DFT results

## hexagonal SiC (P6₃mc), S substituting for C at the Si-core basal-plane 30° Shockley partial, 4H polytype, Burgers vector 1/3⟨1-100⟩, line along ⟨11-20⟩, glide plane (0001), core structure: glide set, with its core atoms paired along the line, one defect per 12.3 Å of line
dielectric-dependent r2SCAN hybrid on r2SCAN geometries results
remark: the same calculation in r2SCAN missed its lab check in Si
dislocation binding energy of the defect with charge +2, positive if attractive: 0.85 eV